| formula | case | functional | remark | initial-state zinc 1s core-electron binding energy minus its mean value in the film without defects [eV] | Zn 1s binding energy shift without final-state effects, relative to the same atom in the absence of the defect [eV] |
|---|---|---|---|---|---|
| amorphous InGaZnO4 | Zn atom (bonded to 4 O; 2.20 Å from the defect) at an O vacancy (charge 0; the missing O was bonded to 3 In and 1 Zn; nearest metals In at 1.3 Å, In at 2.1 Å, Zn at 2.2 Å, In at 2.9 Å and Ga at 3.0 Å) | r2SCAN | not checked against measurements; a learned potential made the glass; with the core hole its sign may differ | 0.38 | 0.40 |